Ca3AgIn3Si2 (space group P-62m) / r2SCAN meta-GGA / electronic DOS at the Fermi energy 0.18 per eV per atom
sodium manganese chromium telluride Na2MnCrTe4 (space group P2/m, #10) / r²SCAN+rVV10 / electronic DOS at the Fermi energy 0.27 per eV per atom
SrCaCu4Al2 intermetallic (space group P-6m2, #187) / r2SCAN meta-GGA / electronic DOS at the Fermi energy 0.40 per eV per atom
YCoZn intermetallic (space group Amm2, #38) / r2SCAN meta-GGA / electronic DOS at the Fermi energy 0.65 per eV per atom
Ir5In7 intermetallic (space group I4mm, #107) / r2SCAN meta-GGA / electronic DOS at the Fermi energy 0.64 per eV per atom
chromium cobalt gallium carbide CrCo2GaC (space group P4/mmm, #123) / r2SCAN meta-GGA / electronic DOS at the Fermi energy 0.59 per eV per atom
francium copper vanadium telluride Fr2Cu2VTe4 (space group C222, #21) / r²SCAN+rVV10 / electronic DOS at the Fermi energy 0.27 per eV per atom
calcium titanium tantalum nitride Ca2TiTaN4 (space group P2/m, #10) / r2SCAN meta-GGA / electronic DOS at the Fermi energy 0.23 per eV per atom
MgZn2Al6 intermetallic (space group C2/m, #12) / r2SCAN meta-GGA / electronic DOS at the Fermi energy 0.36 per eV per atom
barium palladium boride BaPd12B6 (space group R-3m, #166) / r2SCAN meta-GGA / electronic DOS at the Fermi energy 0.34 per eV per atom
ZrTeS (space group P3m1) / r²SCAN+rVV10 / electronic DOS at the Fermi energy 0.044 per eV per atom
Sr5Au4Sn intermetallic (space group P4/mmm, #123) / r2SCAN meta-GGA / electronic DOS at the Fermi energy 0.60 per eV per atom